DFT results

## ScTiB4 [Immm]
r²SCAN results
N(EF): 0.21 per eV per atom

## antiperovskite Yb3SnO [Pm-3m]
r²SCAN results
N(EF): 0.39 per eV per atom

## HfNbSi2P2 [P4mm]
r²SCAN results
N(EF): 0.23 per eV per atom

## Ga8Pt6Mg [R-3, no. 148]
r²SCAN results
N(EF): 0.21 per eV per atom

## LuAu3Al7 [R-3c]
r²SCAN results
N(EF): 0.18 per eV per atom

## CuRhTi2 [I4/mmm, no. 139]
r²SCAN results
N(EF): 0.86 per eV per atom

## GdB12 [Fm-3m]
r²SCAN results
N(EF): 0.078 per eV per atom

## Hf3Ru4Ga [R-3m]
r²SCAN results
N(EF): 0.43 per eV per atom

## InBa3N [C2/m, no. 12]
r2SCAN+rVV10 results
N(EF): 0.41 per eV per atom

## Pd2Ca3Ge2 [Pbcm, no. 57]
r²SCAN results
N(EF): 0.33 per eV per atom

## Zr4PdN2 [Cmcm]
r²SCAN results
N(EF): 0.56 per eV per atom

## Zn2Ag4MgLa [R-3m, no. 166]
r²SCAN results
N(EF): 0.56 per eV per atom